Simulation summary

HSE06 with spin-orbit coupling gives Sr2AlSbO6 [Fm-3m, #225] an Eg,dir − Eg (HSE06+SOC) of 0.00 eV and a decrease in the HSE06 bandgap on including SOC of 0.00 eV.
PBE predicts that PdPo2 [P-3m1, #164] has a formation energy of -0.24 eV/atom.
r2SCAN+rVV10 predicts that NaBaCeSbO6 [F-43m, #216] has a formation energy of -2.67 eV/atom.
r2SCAN gives MoSi2-type OsAl2 (gap: HSE06, wavelength: 589, thickness: 500) a calculated EP at the smallest direct gap of 0.25 eV.
r2SCAN+rVV10, averaged at 300 K gives trimagnesium diborate [R-3c, #167] a mean hole effective mass mh* of 1.54 m_0.
HSE06 predicts that CoSn3PO4 [R3m, #160] has a calculated E_gap of 1.61 eV.
r2SCAN+rVV10 predicts that Cs2Rb3AgSb2 [R-3m, #166] has an average volume per atom of 41.7 A^3/atom.
r2SCAN predicts that Li2SrTiO4 [I-42m, #121] has a total magnetic moment per atom of 0.00 μB/atom.
HSE06 predicts that Li3CuCl4 [Pm-3m, #221] has a calculated min. direct gap of 4.43 eV.
r2SCAN, static, by perturbation theory predicts that sinoite (disilicon dinitride oxide) has a d_powder(ω = 0) of 0.69 pm/V and a directional maximum of static d_SHG for like polarizations of 0.97 pm/V.
r2SCAN gives CaCu2Cd3 [P6/mmm, #191] an average volume per atom of 20.2 A^3/atom.
a switching path (energies and Berry phases in r2SCAN+rVV10) predicts that K5Ti3O6F5 [P21, #4] has an intrinsic coercive field of 5.7 MV/cm.
r2SCAN gives TbCo2Si2 [I4/mmm, #139] a formation energy of -0.76 eV/atom.
r2SCAN gives ThPa3Co4Sn4 [P-43m, #215] a mass density of 10.43 g/cm³, a decomposition energy ΔEd (compound minus competing phases) of 12 meV/atom, an atomisation energy per atom of 5.14 eV/atom and a total DOS at the Fermi energy of 0.74 per eV per atom.
optB86b-vdW predicts that TlPbTe2Cl2 [P4mm, #99] has a mass density of 6.78 g/cm³ and a total DOS at the Fermi energy of 0.18 per eV per atom.
r2SCAN gives K2ZnI4 [P21] a total magnetic moment per atom of 0.00 μB/atom.